First-principles data

Within MACE-MPA-0 (machine-learned potential), Fe₂Al₃ (I4/mmm) is found to have a C44 of 136.5 GPa, a polycrystalline Poisson's ratio ν (Hill average) of 0.231, a polycrystalline longitudinal elastic wave velocity vl of 7.300 km/s, a S-wave velocity of the polycrystalline material of 4.319 km/s and a Debye temperature from elastic wave velocities of 618.9 K. Hf3Rh2CuGaAl2 (Cm) was studied in vdW-DF-cx, where its electronic density of states near the Fermi level (within about 0.4 eV) equals 0.376 states/eV per atom. Within DFT (PBEsol), Be substituting for Ga in α-Ga2O3 (R-3c) (1 in 16) is found to have a cell spin magnetic moment of 1 Bohr magnetons and a maximum spin magnetic moment on a single atom of 0.169 Bohr magnetons. Within MACE-MPA-0 (machine-learned potential), Sc at the Mo position in alpha-molybdenum diboride (P6/mmm) (1 in 8) is found to have an energy of substitution of -2.71 eV. Within HSEsol, a (100)-oriented LaAg₂Al₂ surface (P4/nmm) (6.6 Å film) is found to have a calculated VBM–CBM gap of 0.00 eV. Within r2SCAN meta-GGA, a (001)-oriented Co₂Pd₆Ni surface (Fmmm) (11.4 Å film) is found to have an electronic density of states near the Fermi level (within about 0.2 eV) of 0.960 states/eV per atom, a spin polarisation near the Fermi level of -66.16 % and a maximum spin magnetic moment on a single atom of 2.353 Bohr magnetons. a (100)-oriented KMnTe₂ surface (I4̄m2) (8.5 Å film) was studied in DFT (PBEsol), where its net magnetization equals 1.00 Bohr magnetons per atom. CaMg₅La₂ (C2/m) was studied in DFT (PBEsol), where its electronic density of states near the Fermi level (within about 0.4 eV) equals 0.846 states/eV per atom. Within r2SCAN meta-GGA, a neutral Ti vacancy (next to 6 Al, 2 Cu and 4 Ti) in Ti6CuAl5 (Cmmm) (36-atom cell) is found to have an electronic density of states near the Fermi level (within about 0.4 eV) of 0.861 states/eV per atom. A sheet of InGa3Se4 (Cm) (2 layers) was studied in r²SCAN+D3(BJ), where its CBM effective mass equals 0.16 m0. Within PBEsol+D3, the (010) surface of LaPbO2Cl (P21/m) (8.2 Å film) is found to have a surface formation energy of 0.77 J/m². Within r²SCAN+D3(BJ), Sn at the In position (site 1 of 4) in ordered InSe₀.₇₅S₀.₂₅ (R3m) (1 in 16) is found to have an energy of substitution of 1.53 eV. Mg₆Se₄TeS (Cm) was studied in DFT (PBEsol), where its static dielectric constant κ equals 7.4. Within r²SCAN+SOC, a (112̄0)-oriented BaSrMgPd surface (R3m) (11.4 Å film) is found to have a WF of 2.70 eV. Ta at the Sc position (site 1 of 2) in Sc₆SnSe₅ (C2/m) (1 in 24) was studied in HSEsol, where its electronic density of states near the Fermi level (within about 0.4 eV) equals 0.401 states/eV per atom. Mo at the Pb position in clausthalite (lead(II) selenide) (1 in 16) was studied in r²SCAN+rVV10 (remark: doubtful: the moment doesn't fit the electron count, so bands are partly filled on this k-mesh), where its cell spin magnetic moment equals 3 Bohr magnetons and its maximum spin magnetic moment on a single atom equals 2.355 Bohr magnetons.